Computed values

Calculations on the gas-phase reaction [La(vinyl)3]2 → 2 La(vinyl)3 with ωB97M(2)//PBE0-D3(BJ) (remark: not checked against measurements) yield a dissociation enthalpy at 298 K of 202.9 kJ/mol.
Calculations on the gas-phase reaction [Zn(iPr)2]2 → 2 Zn(iPr)2 with PBE0-D3(BJ) (remark: not checked against measurements; the dimer is a loose pair) yield a dissociation enthalpy at 298 K of 30.8 kJ/mol and an entropy of reaction at 298 K and 1 bar of 190 J/(mol K).
With CCSD(T)//PBE0-D3(BJ), we obtain for the gas-phase reaction [AlCl2(OMe)]2 → 2 AlCl2(OMe) (remark: not checked against measurements) a dissociation enthalpy at 298 K of 291.5 kJ/mol.
With CCSD(T)//PBE0-D3(BJ), we obtain for the gas-phase reaction [WOF4]2 → 2 WOF4 (remark: not checked against measurements) a dissociation enthalpy at 298 K of 68.4 kJ/mol.
With ωB97M(2)//PBE0-D3(BJ), we obtain for the gas-phase reaction [GaCl2(OH)]2 → 2 GaCl2(OH) (remark: not checked against measurements) a dissociation enthalpy at 298 K of 200.3 kJ/mol.
Calculations on the gas-phase reaction [CuCl]2 → 2 CuCl with PBE0-D3(BJ) (remark: not checked against measurements) yield a dissociation enthalpy at 298 K of 208.7 kJ/mol and an entropy of reaction at 298 K and 1 bar of 139 J/(mol K).
Calculations on the gas-phase reaction [GaMe2(NH2)]2 → 2 GaMe2(NH2) with PBE0-D3(BJ) (remark: not checked against measurements) yield a dissociation enthalpy at 298 K of 186.0 kJ/mol and an entropy of reaction at 298 K and 1 bar of 219 J/(mol K).
With optB88-vdW//PBE0-D3(BJ), we obtain for the gas-phase reaction Nb2F10 → 2 NbF5 (remark: not checked against measurements) an enthalpy of dissociation at 298 K of 76.8 kJ/mol.
With r²SCAN-D4//PBE0-D3(BJ), we obtain for the gas-phase reaction [HfBr4]2 → 2 HfBr4 (remark: not checked against measurements) a dissociation enthalpy at 298 K of 15.0 kJ/mol.
With CCSD(T)//PBE0-D3(BJ), we obtain for the gas-phase reaction [Ga(OMe)3]2 → 2 Ga(OMe)3 (remark: not checked against measurements) a dissociation enthalpy at 298 K of 210.4 kJ/mol.
With ωB97M(2)//PBE0-D3(BJ), we obtain for the gas-phase reaction [MgF2]2 → 2 MgF2 (remark: not checked against measurements) a dissociation enthalpy at 298 K of 247.2 kJ/mol.
With RPBE//PBE0-D3(BJ), we obtain for the gas-phase reaction Mo2O4F4 → 2 MoO2F2 (remark: not checked against measurements) an enthalpy of dissociation at 298 K of -2.6 kJ/mol.